Relaxed structures from a DFT study of the aqueous cleavage of the Si-O bond of Si(OSiH3)F2-OSiH3 (a cluster model of SiO2) by acid hydrolysis with H3O⁺; 1 further explicit water

They can include metastable forms and fragments. Learned potentials proposed many of the starting structures.

The reactants' complex (2 F, 11 H, 4 O and 3 Si atoms, charge +1, singlet), relaxed in B3LYP-D4 in a continuum of water:
20
pbc="F F F"
F -3.132 0.138 1.327
Si -1.61 0.235 0.849
F -0.786 0.292 2.215
O -1.437 1.59 0.034
Si -0.686 2.655 -0.989
O -1.245 -1.096 0.057
Si -0.702 -1.971 -1.241
O 1.601 0.455 0.286
O 1.987 -1.537 1.637
H -1.722 3.592 -1.477
H 0.357 3.387 -0.238
H -0.089 1.911 -2.118
H -1.751 -2.948 -1.602
H -0.436 -1.051 -2.368
H 0.539 -2.669 -0.837
H 2.031 -2.322 1.058
H 1.218 -1.666 2.225
H 1.975 1.229 0.742
H 1.82 -0.625 1.006
H 2.07 0.399 -0.565

The products' complex (2 F, 11 H, 4 O and 3 Si atoms, charge +1, singlet), relaxed in B3LYP-D4 in a continuum of water:
20
pbc="F F F"
F 1.341 2.881 1.786
Si 0.635 1.48 1.512
F -0.342 1.27 2.75
O -0.182 1.483 0.156
Si -0.442 1.759 -1.464
O -0.717 -1.618 -0.892
Si -1.897 -1.625 0.309
O 1.775 -1.464 -0.492
O 1.746 0.297 1.459
H -0.338 3.216 -1.701
H -1.798 1.272 -1.783
H 0.584 1.033 -2.24
H -2.876 -0.545 0.058
H -2.577 -2.939 0.333
H -1.14 -1.389 1.553
H -0.963 -1.792 -1.817
H 0.762 -1.556 -0.702
H 2.218 -1.089 -1.276
H 1.856 -0.794 0.259
H 2.357 0.12 2.194

An intermediate (2 F, 11 H, 4 O and 3 Si atoms, charge +1, singlet), relaxed in B3LYP-D4 in a continuum of water:
20
pbc="F F F"
F -0.621 -1.855 0.027
Si -0.043 -0.52 0.8
F -0.729 -0.882 2.211
O -0.862 0.568 -0.144
Si -0.79 2.25 -0.339
O 1.537 -0.767 0.558
Si 2.569 -1.79 -0.244
O -2.552 -0.44 -1.792
O 0.621 1.138 1.839
H 0.602 2.665 -0.597
H -1.362 2.922 0.844
H -1.634 2.497 -1.527
H 2.467 -3.15 0.331
H 2.222 -1.819 -1.684
H 3.934 -1.254 -0.055
H -3.209 -0.987 -1.314
H -1.852 -0.087 -1.118
H -2.108 -1.012 -2.45
H 0.223 1.34 2.704
H 1.586 1.184 1.951

An intermediate (2 F, 11 H, 4 O and 3 Si atoms, charge +1, singlet), relaxed in B3LYP-D4 in a continuum of water:
20
pbc="F F F"
F 1.04 -1.828 -0.571
Si 0.362 -0.416 -0.926
F 0.541 0.058 -2.449
O -0.563 0.334 0.159
Si -0.747 1.657 1.158
O -1.19 -1.341 -1.451
Si -2.772 -1.174 -0.757
O 1.843 0.505 -0.47
O 2.87 0.082 1.752
H 0.243 1.577 2.253
H -0.548 2.888 0.364
H -2.125 1.586 1.687
H -2.688 -1.553 0.662
H -3.571 -2.131 -1.546
H -3.208 0.217 -0.961
H -1.089 -1.992 -2.172
H 2.312 0.336 0.469
H 2.535 0.635 -1.142
H 3.743 -0.341 1.691
H 3.013 0.904 2.251

An intermediate (2 F, 11 H, 4 O and 3 Si atoms, charge +1, singlet), relaxed in B3LYP-D4 in a continuum of water:
20
pbc="F F F"
F 2.024 -0.576 0.545
Si 0.987 0.04 -0.515
F 1.643 0.551 -1.888
O 0.836 -1.668 -1.294
Si -0.587 -2.662 -1.329
O -0.595 -0.049 -0.227
Si -2.017 0.757 0.096
O 1.14 1.698 0.167
O 0.842 2.126 2.596
H -1.006 -2.897 0.062
H -0.106 -3.892 -1.985
H -1.605 -1.964 -2.131
H -1.924 1.38 1.434
H -2.231 1.786 -0.945
H -3.088 -0.26 0.063
H 1.651 -2.048 -1.674
H 1.86 2.269 -0.156
H 1.018 1.87 1.212
H 1.261 1.44 3.142
H -0.102 2.099 2.827

An intermediate (2 F, 11 H, 4 O and 3 Si atoms, charge +1, singlet), relaxed in B3LYP-D4 in a continuum of water:
20
pbc="F F F"
F -0.955 -1.965 -1.559
Si -0.963 -0.576 -0.739
F -2.596 -0.347 -0.911
O 0.955 -0.819 -0.561
Si 1.813 -0.903 0.93
O -0.936 -0.614 0.889
Si -1.972 -0.485 2.182
O -0.554 0.796 -1.6
O 1.603 2.007 -1.748
H 1.619 0.364 1.654
H 1.352 -2.078 1.688
H 3.215 -1.063 0.493
H -1.135 -0.597 3.396
H -2.656 0.827 2.146
H -2.965 -1.582 2.136
H -1.291 1.308 -1.974
H 1.47 -0.926 -1.382
H 0.668 1.495 -1.681
H 1.554 2.682 -2.453
H 1.772 2.477 -0.907

An intermediate (2 F, 11 H, 4 O and 3 Si atoms, charge +1, singlet), relaxed in B3LYP-D4 in a continuum of water:
20
pbc="F F F"
F -1.055 1.993 1.494
Si 0.068 0.969 0.951
F 1.31 1.728 1.744
O 0.657 1.143 -0.557
Si 2.001 1.724 -1.342
O -1.389 0.059 0.043
Si -1.477 -0.237 -1.65
O -0.667 -2.714 1.288
O 0.233 -0.462 1.799
H 2.126 3.18 -1.11
H 3.208 1.022 -0.849
H 1.795 1.445 -2.78
H -1.522 1.049 -2.366
H -0.33 -1.074 -2.039
H -2.751 -0.972 -1.79
H -0.186 -3.085 0.523
H -2.145 -0.226 0.588
H -0.521 -3.316 2.045
H 0.915 -0.477 2.492
H -0.269 -1.75 1.516
